compound, case, theory, remark, change in E_ads with respect to the pristine surface (positive = less strongly bound) [eV]
SiH₃Cl on Ni-terminated δ-Ni₂Si(100) (b < a < c setting) with 13.4 Si nm⁻² preadsorbed, slab area 1.05 × 10⁻¹⁴ cm² per cell, rev-vdW-DF2, this method missed its lab check on clean surfaces; it may split as it lands; it binds differently on the clean surface, 1.45
C₆H₆-precovered Mo(321) (1.2 C₆H₆ per nm²) with adsorbed CH₃OH, slab area 1.67 × 10⁻¹⁴ cm² per cell, optB88-vdW//rev-vdW-DF2, the same calculation in rev-vdW-DF2 missed its lab check on clean surfaces; the clean surface's cell may differ in width, 0.02
C₂H₅ adsorbed on Ir(111) precovered with 1.9 hfac per nm², "1.61 nm² cell, hfac: hexafluoroacetylacetonate", optB88-vdW//rev-vdW-DF2, the same calculation in rev-vdW-DF2 missed its lab check on clean surfaces; the clean surface's cell may differ in width, -0.04
SiHI₂ on Si-terminated tetragonal WSi₂(112) with 12.9 preadsorbed O atoms per nm², slab area 1.24 × 10⁻¹⁴ cm² per cell, RPBE//rev-vdW-DF2, the same calculation in rev-vdW-DF2 missed its lab check on clean surfaces; the surface itself rearranges; an adsorbed state may be short-lived; may include a further rebuilding of the surface, 1.02
atomic N coadsorbed with Cp on Rh(111) (Cp preadsorbed at 1.9 per nm²), slab area 1.57 × 10⁻¹⁴ cm² per cell, optB88-vdW//rev-vdW-DF2, the same calculation in rev-vdW-DF2 missed its lab check on clean surfaces; the clean surface's cell may differ in width, 0.00
adsorbed SiH₂Cl₂ on the silicon-terminated (101̄2) surface of TaSi₂ already bearing 7.9 CH₃ per square nanometer, slab area 1.53 × 10⁻¹⁴ cm² per cell, r2SCAN+rVV10//rev-vdW-DF2, the same calculation in rev-vdW-DF2 missed its lab check on clean surfaces; the surface itself rearranges; an adsorbed state may be short-lived; it may split as it lands; the layer has a lower arrangement that the search missed; it binds differently on the clean surface, 0.34
Ru(cyclo[CCHCHCHCHCH]) adsorbed on Ru/Si-terminated CsCl-type RuSi(110) precovered with 14.4 Si per nm², slab area 0.97 × 10⁻¹⁴ cm² per cell, r2SCAN+rVV10//rev-vdW-DF2, the same calculation in rev-vdW-DF2 missed its lab check on clean surfaces; the surface itself rearranges; it binds differently on the clean surface, -1.54
SiH₂Cl₂* on Si-terminated CoSi₂(111) at a preadsorbed Cp coverage of 4.0 nm⁻², slab area 1.49 × 10⁻¹⁴ cm² per cell, optB88-vdW//rev-vdW-DF2, the same calculation in rev-vdW-DF2 missed its lab check on clean surfaces; the layer has a lower arrangement that the search missed; the clean surface's cell may differ in width, -0.13